Simulation summary

Calculations on Al2TeSe in R3m with DFT (LDA) yield a bulk modulus of 30 GPa. With PET-OMAD-S (machine-learned potential), we obtain for Li3PS2Se2 in P21 a bulk modulus of 25 GPa.